Simulation summary

* clean (111) surface of copper, surface Cu atom (bonded to 9 Cu, and to Sn of the adsorbate; level with the adsorbate-free surface's top heavy atom; one of 3 alike) beside reacted Sn(NMe2)4 (split into C6H18N3Sn (on Cu) and C2H6N (on Cu)), coverage 0.67 per nm²: PBEsol ΔSCF on r2SCAN+rVV10 geometries (remark: its lab check passed, but had no case like this; other products may be lower) binding energy of the Cu 2p3/2 photoemission line (zero at the Fermi level, calibrated using one measured line) 932.84 eV, Cu 2p3/2 CLS relative to the substrate component 0.03 eV